Task: estimate the HSE06 at r²SCAN's lattice result for Al on Ga's site next to interstitial O in InGaZnO4 (P2/m) (Ga and Zn ordered in rows, charge +1, C1 but nearly Cs symmetry, local vibrational mode: the 2nd highest of 3) (remark: its lab check passed, but had no case like this; may lie within the host's longitudinal optical band).
Answer: harmonic wavenumber 718 cm-1

Task: estimate the transition-state theory on optB88-vdW//r²SCAN+rVV10 result for the reaction [C4H10O3P]* + Mo(PhEt)2 → [C4H10O3P]Mo(PhEt)* + PhEt (Mo(PhEt)2 = bis(ethylbenzene)molybdenum) at a full inhibitor layer of butylphosphonic acid (bound by BuPO3H2 + OH* → PC4H10O3* + H2O; 3.4 per nm²), less one molecule per cell, on amorphous SiO2 with 4.1 OH/nm² (at a gas pressure of 10 Pa, in a 1.45 nm² simulation cell) (remark: not checked against measurements; no saddle was found; one patch of a glass that a learned potential made; the products lie above the transition state; the slab has a lower form; with estimated vibrations).
Answer: log10 of the net rate per site in s⁻¹, ignoring competing reactions (150 °C) -25.3, log10 of the net rate per site in s⁻¹, ignoring competing reactions (250 °C) -19.9 and log10 of the net rate per site in s⁻¹, ignoring competing reactions (350 °C) -16.5